Calculated properties

Crystal, Space group, System, Method, Remark, Result
Mn4Co8PbSb3, #221, -, r2SCAN, -, N(E) within ~0.4 eV of EF 0.274 states/eV per atom; spin polarization near EF 63.00 %; maximum local spin moment 3.629 μ_B; ΔE_mix vs. Fm-3m MnCo2Pb and Fm-3m MnCo2Sb -9.159 meV atom⁻¹
Fe5AlSi4, #123, "(101)-oriented surface, 8.1 Å thick layer", PBEsol, -, average nearest-neighbour interatomic distance 2.328 Å; extent of the slab's atomic coordinates along the surface normal 7.490 Å; shortest nearest-neighbor distance 2.268 Å
Y2RuF2, I4/mmm, "(100) surface, 3.5 Å film", PET-MAD-S 1.6 (machine-learned potential), -, specific surface energy 1.05 J/m^2
NbAgIn2, #123, "point defect V_In^{0}, 32-atom supercell", HSE06, -, N(E) within ~0.4 eV of EF 0.290 states/eV per atom
InAlTe3, #9, "(010)-oriented surface, 6.4 Å thick layer", r2SCAN, -, ionization energy 5.55 eV
Ni2Cu3Al3, #189, "point defect C_i^{0}, 24-atom supercell", r2SCAN, -, maximum host-atom displacement 0.118 Å
WMo2S6, Cm, -, HSE06+D3(BJ), doubtful, effective mass of electrons 0.52 m₀
LaScPd2Ga2, P-3m1, "(10-10) surface, 11.5 Å film", HSE06, doubtful, N(E) within ~0.2 eV of EF 0.568 states/eV per atom
Pb3O4, #135, "point defect Lu_Pb (3-fold site), 1 out of 12", LDA, doubtful: it includes the strain energy of another functional's geometry, substitution energy E_sub -3.82 eV
Sc5SbSe5, #12, "(100)-oriented surface, 11.5 Å thick layer", PBEsol, -, WF 3.84 eV
AlB2-type NbB2, P6/mmm, "Fe substituting for Nb, 1 in 8", PBEsol, doubtful: this method may have relaxed the cell to another structure than the given one, substitution energy E_sub 2.38 eV
Sr2CaAu2, #127, "(101)-oriented surface, 11.8 Å thick layer", HSE06, -, N(E) within ~0.2 eV of EF 0.551 states/eV per atom
InGaAlP3, Cc, "(010) surface, 11.9 Å film", HSE06, -, theoretical bandgap 1.99 eV
La2OSe2, Cmc21, "(110) surface, 16.1 Å film", HSE06, doubtful: it includes the strain energy of another functional's geometry, specific surface energy 0.87 J/m^2
Pb3SSeTe, #11, "(010)-oriented surface, 8.7 Å thick layer", HSE06, -, theoretical Eg^dir 1.783 eV
Ti6BSb2, P-62m, -, PET-OMat-S (machine-learned potential), -, ΔEf -0.52 eV/atom
SrIrBN, P4/nmm, -, PBEsol, -, theoretical bandgap 0.00 eV
Y-124 (Ba2YCu4O8), -, -, HSE06, -, N(E) within ~0.4 eV of EF 0.159 states/eV per atom
CdPSe2S, C2/m, "sheet, 2 layers", r2SCAN+D3(BJ), -, cleavage energy 0.29 J/m^2
CoNiCuAl, F-43m, "(110) surface, 4.0 Å film", PBEsol, -, average nearest-neighbour interatomic distance 2.418 Å; extent of the slab's atomic coordinates along the surface normal 2.413 Å; shortest nearest-neighbor distance 2.414 Å
orthorhombic TlBr, -, "ultrathin sheet, number of layers: 1", HSE06, -, EA 1.86 eV
Sc3ZnAl2, #123, "point defect Ga_Zn, 1 out of 4", AM05, -, N(E) within ~0.4 eV of EF 0.564 states/eV per atom
WMo3S7Te, #6, "point defect Bi_Mo (site 2 of 3), 1 out of 12", PBEsol, doubtful, net μ_spin per cell 0.295 μ_B; maximum local spin moment 0.042 μ_B
K2MnH6, Fm-3m, -, SevenNet-0 (machine-learned potential), -, atomic volume 14.1 A^3/atom